Calculations on the recoil ejection of MoCl2 from the surface of (110)-oriented molybdenum with 7.2 × 10¹⁴ chlorine atoms/cm² added to its bare surface (kick along the outward normal to the group MoCl2 as a whole with ligands that it shared with its neighbours, which has 10 Mo-Mo and 4 Cl-Mo bonds to the surface and whose Mo lies 1.90 Å below the highest atom, 0.84 nm² cell at 0 K) with r2SCAN yield a mean Mo-Mo anchoring bond length, pre-kick of 2.90 Å, a pre-kick mean Cl-Mo bond length to the surface of 2.52 Å, an average length of the Mo-Cl bonds within the group before the kick of 2.67 Å, a Σq_Bader of the group before the kick of -0.92 e, a Bader partial charge on the recoil molybdenum atom before it is kicked of 0.24 e and a mean Bader charge on the bonded Mo neighbors before the kick of 0.16 e.